Computed values

compound  symmetry  theory  formation energy [eV per atom]
Cu<sub>2</sub>SiTe<sub>2</sub>Se  Cmc2<sub>1</sub>  HSE06  -0.24
Sc<sub>4</sub>SbTe<sub>3</sub>  I4/mmm  r²SCAN+rVV10  -1.27
Zr4BN2  C2/m  r²SCAN  -1.34
intermetallic Na<sub>2</sub>Tl<sub>3</sub>Bi  C2/m  r²SCAN+rVV10  -0.21